First-principles data

We ran mBJ on Sr2GeO4 (I4/mmm) and found that its calculated band gap is 4.52 eV.
When Ca2ZnPtN (P4/mmm) is calculated with mBEEF, the calculated band gap is 0.00 eV.
We ran M08-SO on triclinic ordered AuIn0.5Ga0.5Se0.5Te1.5 (No. 1) (pressure: 6 GPa) and found that its calculated band gap is 2.61 eV.
When cubic YAuAgAl (No. 216) is calculated with HSE06, the calculated band gap is 0.00 eV.
When rhombohedral Ge9C (No. 160) (-0.8% uniaxial strain parallel to [0001]) is calculated with HSE06, the calculated band gap is 0.00 eV.
We ran HSE06+D3(BJ) on orthorhombic GaB3N2P2 (No. 44) and found that its calculated band gap is 1.83 eV.
We ran PBEsol on trigonal PdCuNiSn2 (No. 156) and found that its calculated band gap is 0.00 eV.
We ran r2SCAN on monoclinic Na2TlGaSe6 (No. 8) and found that its calculated band gap is 0.21 eV.